Calculated properties

Task: estimate the DFT (PBEsol) result for the (0001) facet of beta-germanium nitride (7.7 Å thick layer).
Answer: mean distance to the nearest neighbour 1.798 Å, distance between the film's outermost nuclei 6.847 Å and shortest distance between two atoms 1.727 Å

Task: estimate the RPBE result for HfMg₂O₆Ti (P4/mmm) (remark: doubtful).
Answer: hole mass (harmonic mean over directions) 1.641 m_e

Q: What does MACE-MPA-0 (machine-learned potential) give for Mg₂Se₃TeZn₂ (R3m)?
A: The bulk modulus is 45 GPa.

Q: What does DFT (PBEsol) give for the point defect P_{S} (site 1 of 2) in ordered PbS₀.₇₅Se₀.₂₅ (P4/mmm) (substituted fraction x = 1/12)?
A: The substitution energy is 1.73 eV.

Task: estimate the DFT (PBEsol) result for CoFeNiPt (Pmmm).
Answer: energy of formation -0.13 eV/atom

Task: estimate the PBE+D3(BJ) result for a nanosheet of InSe₄V (Pmn2₁) (number of layers: 2).
Answer: cleavage energy 0.58 J/m2

Task: estimate the DFT (PBE) result for MnP-type palladium monogermanide.
Answer: density of states within about 0.2 eV of the Fermi level 0.238 states/eV per atom

Q: What does PET-MAD-S 1.6 (machine-learned potential) give for the point defect As_{C} in cubic diamond (carbon) (substituted fraction x = 1/54)?
A: The substitution energy is 6.45 eV.